GGA-PBEsol gives Li2SiSe3 [Cc] a ΔEf of -0.86 eV/atom. HSE predicts that Sr2Cu2ZrSe5 [C2/m] (+3% strain applied along the [010] axis) has a calculated minimum direct band gap of 0.945 eV. MACE-MPA-0 (machine-learned potential) gives Ti2CrN3 [I4/mmm] (remark: without LO-TO splitting) a highest-frequency Γ mode without LO–TO splitting of 480 cm^-1. HSE predicts that K2CaCd2Te4 [C2/m] has a mass per unit volume of 4.428 g/cm3, a mean distance to the closest neighbouring atom of 3.039 Å, a unit cell dimension a of 17.26 Å, a unit-cell parameter b of 4.570 Å, a unit-cell edge length c of 8.608 Å and an interaxial angle β in the conventional cell of 109.5 degrees. GGA-PBEsol gives RuCoCuAl [P4mm] (+4.5% shear strain between [001] and [110]) a mean distance to the closest neighbouring atom of 2.422 Å, a d_min(Cu–first shell) of 2.390 Å and a longest center-to-vertex distance in the Cu coordination polyhedron of 3.005 Å. PET-OMAD-S (machine-learned potential) predicts that CGe13Si2 [P3m1] has a V/N of 21.0 Å3/atom. r2SCAN+SOC gives ZrPt2In [Pm-3m] (remark: doubtful: it includes the strain energy of another functional's geometry) a ΔEf of -0.83 eV/atom. MACE-MPA-0 (machine-learned potential) predicts that Y8CoAg2 [C2/m] has a V/N of 26.7 Å3/atom. r²SCAN predicts that CuAlF6 [R-3] has a largest local spin magnetic moment μ_spin of 1.205 μ_B. rSCAN predicts that CuAl5 [P-3m1] has a DOS near EF (about ±0.2 eV) of 0.386 states/eV per atom. mBJ gives RbCrTeO6 [P312] (remark: doubtful) a reciprocal of the direction-averaged inverse hole effective mass of 3.829 mₑ. GGA-PBEsol gives A15 Mo3Ge (pressure: 4.5 GPa) a V/N of 14.5 Å3/atom.